First-principles data

Formula  Space group  System  Method  Remark  Result  observed
Pt  Fm-3m  cleavage through a sheet of Si on Pt sites in the (111) plane, 3.72 Si per nm² or 1 per 4 primitive cells of the plane, neutral cell, cut between atomic planes 2.27 Å apart, with Si on the relaxed surface after cleaving  r²SCAN  a lower, probably false magnetic state was set aside  work function (of the face with Si) 5.46 eV  -
Ir  Fm-3m  (701) surface, unreconstructed, vicinal to (100)  r2SCAN+rVV10 on rescaled PBEsol geometries  not checked against measurements  work function 5.51 eV  Ir (phase not stated): work function 5.4 eV (value at 0 K, vacuum thermionic emission)
Ta  Im-3m  crystal surface cut parallel to the (3 3 -2) plane, off-cut from (110), not reconstructed  PBEsol  not checked against measurements  work function 4.03 eV  -
(110) Mo3Al surface  Pm-3n  outer planes as cut: Mo2/Al2/Mo2/Mo2 at depths of 0.0/0.9/1.8/2.6 Å  RPBE//rev-vdW-DF2  not checked against measurements  work function 3.72 eV  -
TiN  Fm-3m  (3 -1 1) surface, unreconstructed, vicinal to (100), second lowest-energy edge termination in PBEsol at midway chemical potentials, whose least coordinated atom is Ti with 3 neighbours, with 0.5 fewer N atoms per period than the crystal and its terraces would have  r2SCAN+rVV10 on rescaled PBEsol geometries  not checked against measurements; run without spin, though a magnetic state lies lower  work function 3.50 eV  -
(110) PtSi surface  Pnma  outer planes as cut: Si/Si/Pt2/Si at depths of 0.0/0.4/1.0/1.5 Å, axes: 5.7 × 3.6 × 6.0 Å  RPBE//rev-vdW-DF2  not checked against measurements  work function 4.60 eV  PtSi (Pnma): work function 4.97 eV
(111) NiSi surface  Pnma  outer planes as cut: Si/Si/Ni/Si at depths of 0.0/0.1/0.2/0.4 Å, axes: 5.2 × 3.4 × 5.6 Å  r2SCAN+rVV10//rev-vdW-DF2  not checked against measurements  work function 4.95 eV  NiSi (Pnma): work function 4.84 eV
(001) TiSi surface  Pnma  outer planes as cut: Si/Ti/Ti/Si at depths of 0.0/0.1/1.4/1.5 Å, axes: 6.5 × 3.6 × 5.0 Å  RPBE//rev-vdW-DF2  not checked against measurements  work function 3.94 eV  -